Computed values

Formula; Space group; Method; Result
SrLaAgTeS₂; Cmcm; r2SCAN+rVV10 shifted to the HSE06 gap; "refractive index along the a axis at 589 nm 2.73; refractive index for 589 nm light polarised parallel to the b-axis 2.67; c-axis refractive index at 589 nm 2.68"
KMnClF₂; P4/mmm; r2SCAN+U shifted to the HSE06 gap; "refractive index for 589 nm light polarised normal to the c axis 1.56; c-axis refractive index at 589 nm 1.64"
ZrSnS₄; C2/m; r2SCAN+rVV10 shifted to the HSE06 gap; "refractive index n at 42° from [100] (λ = 589 nm) 2.81; refractive index for 589 nm light polarised parallel to the b-axis 3.59; refractive index (589 nm, 15° from c) 3.77"
Ba₂Nb₆O₁₅(TeO₃)₂; C2/m; r2SCAN shifted to the HSE06 gap; "refractive index at 589 nm normal to the ab plane 2.14; refractive index along the a axis at 589 nm 2.22; refractive index for 589 nm light polarised parallel to the b-axis 2.25"
SrCa₃IrO₆; C2; r2SCAN shifted to the HSE06 gap; "refractive index for 589 nm light polarised parallel to the b-axis 1.51; refractive index n for 589 nm light polarised almost normal to the a–b plane 1.59; refractive index n at 3° from [100] (λ = 589 nm) 2.32"
NiPd₂F₉; P321; r2SCAN+U shifted to the HSE06 gap; "refractive index for 589 nm light polarised normal to the c axis 1.42; c-axis refractive index at 589 nm 0.86"
PbAl₂GeO₆; C2/c; r2SCAN shifted to the HSE06 gap; "refractive index at 589 nm nearly normal to the bc plane 1.82; refractive index for 589 nm light polarised parallel to the b-axis 1.83; refractive index (589 nm, 9° from c) 1.89"
BaGa₂ZrCl₈; P2/m; r2SCAN+rVV10 shifted to the HSE06 gap; "refractive index (589 nm, 27° from c) 1.93; refractive index for 589 nm light polarised parallel to the b-axis 2.06; refractive index n at 47° from [100] (λ = 589 nm) 2.20"
CdFe2I6Cl2; P-3; r2SCAN+U+rVV10 shifted to the HSE06 gap; "refractive index for 589 nm light polarised normal to the c axis 2.63; c-axis refractive index at 589 nm 2.33"
Cm₄Zr₃TiO₁₄; R-3m; r2SCAN shifted to the HSE06 gap; "refractive index for 589 nm light polarised normal to the c axis 2.15; c-axis refractive index at 589 nm 2.17"
NdOI; P4/nmm; r2SCAN+rVV10 shifted to the HSE06 gap; "refractive index for 589 nm light polarised normal to the c axis 2.23; c-axis refractive index at 589 nm 2.11"
beta-CsBiS₂; P2₁/c; r2SCAN+rVV10 shifted to the HSE06 gap; "refractive index n at 16° from [100] (λ = 589 nm) 2.45; refractive index for 589 nm light polarised parallel to the b-axis 2.69; refractive index (589 nm, 27° from c) 2.79"
SrPuF5; C2/c; r2SCAN shifted to the HSE06 gap; "refractive index for 589 nm light polarised parallel to the b-axis 1.57; refractive index (589 nm, 27° from c) 1.58; refractive index n at 29° from [100] (λ = 589 nm) 1.59"
RbTl₂NpCl₆; R3; r2SCAN+rVV10 shifted to the HSE06 gap; "refractive index for 589 nm light polarised normal to the c axis 1.78; c-axis refractive index at 589 nm 1.77"
HgGa2Cl8; C2/m; r2SCAN+rVV10 shifted to the HSE06 gap; "refractive index for 589 nm light polarised parallel to the b-axis 1.79; refractive index (589 nm, 38° from c) 1.85; refractive index n at 33° from [100] (λ = 589 nm) 1.88"
LiGaSnO₄; Imma; r2SCAN shifted to the HSE06 gap; "refractive index along the a axis at 589 nm 1.86; refractive index for 589 nm light polarised parallel to the b-axis 1.84; c-axis refractive index at 589 nm 1.86"